Simulation summary

## InAgIrMg in F-43m, No. 216
MS2 results
density of states within about 0.4 eV of the Fermi level: 0.394 states/eV per atom

## TaNb2Mo2W6 in Cm, -1% biaxial strain in the (100) plane
hybrid DFT (HSE06) results
density of states within about 0.4 eV of the Fermi level: 0.354 states/eV per atom
energy relative to the unstrained cell: 5.327 meV/atom
mean in-plane stress, positive in tension: -5.292 GPa